Simulation summary

PET-OMAD-S+D3(BJ) (machine-learned potential) gives As1 Ga2 In3 P4 (space group I-4m2) (remark: without LO-TO splitting) a maximum zone-center phonon frequency (no LO-TO splitting) of 354 cm^-1.
RPA@r2SCAN predicts that Mo1 Nb1 Ru4 (space group C2/m) has a heat of formation of 0.11 eV/atom.
DFT-HSE06 predicts that Si1 Zn2 (space group Fm-3m) has a cell volume per atom of 17.1 A^3/atom.
DFT-r2SCAN gives Al1 Ge2 Pd7 (space group I4/mmm) a calculated energy gap of 0.00 eV.
optB88-vdW gives WMo2CrC4 (space group Imm2) (Imm2 order with 67% unlike pairs) a calculated energy gap of 0.00 eV.
r2SCAN+D3(BJ) predicts that Hf3 S5 Se5 Ti2 (space group Cm) has a unit cell dimension a of 13.70 Å, a unit-cell edge length b of 3.612 Å, a c lattice constant of 13.79 Å, a calculated density of 5.776 g/cm3, a mean nearest-neighbor separation of 2.509 Å and a ∠(a, c) of the conventional cell of 91.86 °.
BLYP gives Ba1 Cu1 La1 S2 Se1 (space group Cmcm) (remark: doubtful: it includes the strain energy of another functional's geometry) a heat of formation of -1.84 eV/atom.
LAK predicts that Pt1 Se8 Sn2 Zr1 (space group P2/m) has a calculated energy gap of 0.85 eV.
DFT-r2SCAN gives MnAu4Cd3 (space group I4/mmm) a magnetic moment of 0.53 μB per atom.
DFT (LDA) predicts that CsAg2CdF5 (space group Immm) has a cell volume per atom of 16.1 A^3/atom.
rev-vdW-DF2 gives GaSeF (space group C2/m) a heat of formation of -1.43 eV/atom.
SevenNet-l3i5 (machine-learned potential) predicts that Ge4SSe2Te (space group P2/m) (at 4.5 GPa) has a cell volume per atom of 21.6 A^3/atom.